First-principles data

Formula; Space group; Theory; Net moment [μB/atom]
V2SrTl4O8; C2; r²SCAN+rVV10; 0.0
Mo2Al3B10; R-3m; DFT (r2SCAN); 0.0
Mo3KSe3; P63/m; r²SCAN+rVV10; 0.0
KBiI4O12; P21212; r²SCAN+rVV10; 0.0
BeBaCl4; I-4; r²SCAN+rVV10; 0.0
MoNbS3; P21/m; DFT (r2SCAN); 0.0
Al3ScC3; P63/mmc; r²SCAN+rVV10; 0.0
Rb2SeI2Cl4; I4/m; r²SCAN+rVV10; 0.0
AlHSe; P3m1; DFT (LDA); 0.0
PdNa2C2; P-3m1; DFT (r2SCAN); 0.0
NbULiO6; P21/c; DFT (r2SCAN); 0.0
Pt2GaRhTe2; R3m; r²SCAN+D4; 0.0
InKO2; R-3m; DFT (r2SCAN); 0.0
YSr2H7; Immm; rev-vdW-DF2; 0.0
PdP4S5; P42/mnm; DFT (r2SCAN); 0.0
Si2TeS3; C2; DFT (r2SCAN); 0.0
NbZr2Ge2; P4/mbm; DFT (r2SCAN); 0.0
K3P4N6F4(PF6); R-3; DFT (r2SCAN); 0.0
Al3VGe; R-3m; DFT (r2SCAN); 0.0
molybdenum sulfide selenide (MoSeS); P-3m1; HSE06+D3; 0.0
Tl2SiSe3; P-1; r²SCAN+rVV10; 0.0
LiIO2F2; Imma; r²SCAN+rVV10; 0.0
SnGd2O2Br4; P-3m1; DFT (r2SCAN); 0.0
Ba2YAgO5; P4/mmm; DFT (r2SCAN); 0.0
MnMg3Ba2Sb4; P3m1; r²SCAN+rVV10; 0.0
Al2BaTeI6; P1; r²SCAN+rVV10; 0.0
Nb8Cu2O21; C2/m; r²SCAN+rVV10; 0.0
cadmium hexafluorozirconate (CdZrF6); Fm-3m; DFT (r2SCAN); 0.0
NbCu2NaS4; Ama2; r²SCAN+rVV10; 0.0
BaRa3; Pm-3m; DFT-PBE; 0.0
TlRb2I2Br; P-3m1; DFT (r2SCAN); 0.0
tin(II) bromide iodide (SnIBr); Pnma; r²SCAN+rVV10; 0.0